DFT results

Calculations on In₄B₃As₇ (#160) with LDA (remark: doubtful: it includes the strain energy of another functional's geometry) yield a ΔEf of 0.22 eV atom⁻¹.